| Compound | Space group | System | Method | Remark | Result |
|---|---|---|---|---|---|
| Al2 Ni1 Zn1 Zr2 | C2/m, no. 12 | (010) slab, film thickness 5.7 Å | GGA-PBEsol | - | mean distance to the nearest neighbour 2.557 Å; distance between the film's outermost nuclei 4.206 Å; shortest distance between two atoms 2.316 Å |
| NbCo2Ni | P4/mmm | - | r²SCAN | doubtful: it includes the strain energy of another functional's geometry | formation energy -0.08 eV/atom |